Calculated properties

crystal	space group	functional	result
Pt8CuGa2	C2/m, #12	DFT (r2SCAN)	d_NN(Pt–Ga) 2.52 angstrom; d_NN(Pt–Cu) 2.61 angstrom
La2Ir2O7	Fd-3m, #227	DFT (r2SCAN)	2p orbital population per O atom (occupied states) 4.8; oxygen 2p band centre (filled states only, Fermi level at zero) -4.38 eV
ZrPd6Pt5	Immm, #71	DFT (r2SCAN)	real dielectric function ε_1(633 nm) -13; imaginary dielectric function ε_2(633 nm) 26
HfZr3As4	P3m1, #156	DFT (r2SCAN)	unscreened Drude plasma frequency ħω_p 2.99 eV; lowest unscreened intraband plasma energy over electric-field directions 2.28 eV; lowest-energy plasmon 18.64 eV; negative of the ratio of the real to the imaginary part of the permittivity at 633 nm 0.17; solar energy absorption of an opaque layer 46 %; daylight transmittance of a 10 nm film 34 %